A surface Ti atom (bonded to 6 O; 1.4 Å below the adsorbate-free surface's top heavy atom; one of 2 alike) beside intact adsorbed butanal on hydroxylated anatase TiO2(001), with 4.7 terminal OH per nm² (coverage 0.78 per nm²) was studied in HSE06 ΔSCF on r2SCAN+rVV10 geometries (remark: the real surface's full reconstruction is left out; at best metastable, as a reacted form is lower; a bond of the surface opens; less sure for a transition metal in a compound), where its Ti 2p3/2 chemical shift referenced to the substrate's own Ti 2p3/2 line equals 0.06 eV. Within RPBE ΔSCF on r2SCAN+rVV10 geometries, a Ti atom (bonded to 4 F, and to 2 Si of the surface) of intact adsorbed TiF4 on bare C54-TiSi2(001) (coverage 0.64 per nm²) (remark: its lab check passed, but had no case like this; the thin slab distorts; the surface is metastable, as it has a lower form; less sure for a transition metal in a compound) is found to have a Ti 2p3/2 chemical shift referenced to the substrate's own Ti 2p3/2 line of 2.18 eV.